DFT results

substitutional H at a site 0.3 Å below the Ru(10-11) surface, H displaced to one side of the vacant site, energy includes forming the vacancy / rev-vdW-DF2 (remark: this method missed its lab check on pure metals; metastable, as the impurity lies lower away from the site) / substitutional formation energy of H on the Ru site relative to ½ H₂(g) and bulk Ru: 0.84 eV / energy of the impurity at this site relative to the same kind of site 4.4 Å deep (negative means more stable here): -1.76 eV
Ta_W in a-Ta₄₀W₃₅Si₂₅, mean across local environments, one per site / PBEsol on r²SCAN geometries (remark: not checked against measurements; a learned potential made the glass; only 2 sites gave a value) / substitutional energy with respect to bulk tantalum and bulk tungsten: -0.26 eV
S substituting for one N atom 2.4 Å below the N-terminated (10-11) surface of TaN in the ε phase / rev-vdW-DF2 (remark: this method missed its lab check on pure metals) / substitution energy (S taken from gaseous H2S minus H2, N returned to gaseous NH3 minus 3/2 H2): 2.60 eV / energy of the impurity at this site relative to the same kind of site 4.8 Å deep (negative means more stable here): -0.18 eV
Sc_Ti defect 0.8 Å beneath the Si/Ti-terminated (210) surface of TiSi, unit-cell axes b < c < a / RPBE on rescaled rev-vdW-DF2 geometries (remark: the same calculation in rev-vdW-DF2 missed its lab check on pure metals) / reaction energy ΔE for host + Sc(s) → Sc-substituted host + Ti(s): 0.02 eV / energy of the impurity at this site relative to the same kind of site 5.1 Å deep (negative means more stable here): -0.23 eV